Formula & Space group & Functional & Result \\
\hline
YScPtGa & Amm2 & r2SCAN & mean Bader basin volume (Y) 15.9 Å³; mean Bader basin volume (Sc) 12.1 Å³; mean Bader basin volume (Pt) 30.7 Å³; mean Bader basin volume (Ga) 24.9 Å³ \\
Mg$_{5}$CoO$_{6}$ & C2/m, #12 & r2SCAN+U & mean Bader basin volume (Mg) 4.5 Å³; mean Bader basin volume (Co) 8.9 Å³; mean Bader basin volume (O) 13.5 Å³ \\
LiPa$_{5}$Se$_{8}$ & I-4, #82 & r2SCAN & mean Bader basin volume (Li) 4.2 Å³; mean Bader basin volume (Pa) 21.7 Å³; mean Bader basin volume (Se) 27.5 Å³ \\
Cs$_{4}$Na$_{2}$BiAs & P-6m2, #187 & r2SCAN+rVV10 & mean Bader basin volume (Cs) 43.1 Å³; mean Bader basin volume (Na) 14.4 Å³; mean Bader basin volume (Bi) 72.8 Å³; mean Bader basin volume (As) 62.2 Å³ \\
Zr$_{2}$CuAs & P2$_{1}$/m, #11 & r2SCAN & mean Bader basin volume (Zr) 15.6 Å³; mean Bader basin volume (Cu) 18.4 Å³; mean Bader basin volume (As) 22.5 Å³ \\
YScS$_{3}$ & Pnma, #62 & r2SCAN & mean Bader basin volume (Y) 14.4 Å³; mean Bader basin volume (Sc) 10.1 Å³; mean Bader basin volume (S) 26.1 Å³ \\
Mg$_{2}$InGa & Fm-3m, #225 & r2SCAN & mean Bader basin volume (Mg) 7.2 Å³; mean Bader basin volume (In) 37.8 Å³; mean Bader basin volume (Ga) 31.3 Å³ \\
CaPd2Al3 & Cmcm & r2SCAN & mean Bader basin volume (Ca) 15.0 Å³; mean Bader basin volume (Pd) 28.5 Å³; mean Bader basin volume (Al) 12.9 Å³ \\